Simulation summary

## ordered Hf0.75Zr0.25S1.25Se0.75 in Pm, #6, +1.5% uniaxial strain parallel to [100]
PET-OMAD-S+D3(BJ) (machine-learned potential) results
V/N: 21.3 Å³/atom